{"formula": "ZrSn2S6", "case": "ultrathin sheet", "xc": "HSE06@PBE", "conduction band minimum below the vacuum level [eV]": 5.27}
{"formula": "Sb2STe2", "case": "ultrathin sheet", "xc": "DFT (r2SCAN)", "remark": "doubtful", "conduction band minimum below the vacuum level [eV]": 4.87}
{"formula": "ordered SiAs0.5P0.5", "case": "ultrathin sheet, biaxially strained in plane by -2%", "xc": "AM05", "conduction band minimum below the vacuum level [eV]": 3.54}
{"formula": "Sb2SeTe2", "case": "ultrathin sheet, uniaxially strained by -1% along a shortest lattice vector", "xc": "PBE+D3(BJ)+SOC", "remark": "doubtful", "conduction band minimum below the vacuum level [eV]": 4.77}
{"formula": "YSnSbS4", "case": "ultrathin sheet, lattice parameters set to ScSnSbS4 values", "xc": "AM05", "remark": "doubtful", "conduction band minimum below the vacuum level [eV]": 4.26}
{"formula": "Hf3S4Se2", "case": "ultrathin sheet, biaxially strained in plane by -1.5%", "xc": "WC", "remark": "doubtful", "conduction band minimum below the vacuum level [eV]": 5.05}
{"formula": "ordered W0.5Mo0.5O3", "case": "ultrathin sheet, biaxially strained in plane by +0.8%", "xc": "HSE06@PBE", "remark": "doubtful", "conduction band minimum below the vacuum level [eV]": 6.21}
{"formula": "ZnSnBr6", "case": "ultrathin sheet, biaxially strained in plane by +4%", "xc": "DFT-PBEsol", "conduction band minimum below the vacuum level [eV]": 5.21}